- Si(110):H (one H per top Si atom) after 7.2 nm⁻² of the H is displaced by Br, 1.25 nm² surface cell: r2SCAN+rVV10 (remark: a rebuilt layer, which a real surface needn't reach; from a provisional projection) bond-averaged Br-Si ICOHP for added Br atoms with Si coordination number 1 -6.39 eV, average covalent bond order ICOBI between Br and Si for newly added Br bonded to 1 Si 0.93
- originally adsorbate-free NiSi(010) (space group setting Pnma, shortest cell edge b) after an uptake of 14.2 Br atoms/nm², 1.13 nm² surface cell: r2SCAN+rVV10 (remark: a rebuilt layer, which a real surface needn't reach; from a provisional projection; the starting surface has a lower form) bond-averaged Br-Si ICOHP for added Br atoms with Si coordination number 1 -6.01 eV, average covalent bond order ICOBI between Br and Si for newly added Br bonded to 1 Si 0.87